Calculated properties

SevenNet-l3i5 (machine-learned potential) predicts that a neutral Bi vacancy (site 2 of 2) in Y5SbBi4 (space group Immm) (30-atom cell, from the pure elements) has an E_f of 2.60 eV. PBEsol gives a neutral La vacancy (next to 1 In and 5 Te) in La5InTe4 (space group I4/m) (30-atom cell, from the pure elements) an E_f of 2.61 eV.